Simulation summary

crystal, symmetry, theory, volume [Å³ per atom]
WRe2Ga3Si3 (tungsten rhenium gallium silicide), "Pmmn, #59", r2SCAN meta-GGA, 13.8
Ba3NF3, "R-3, #148", r²SCAN+rVV10, 22.7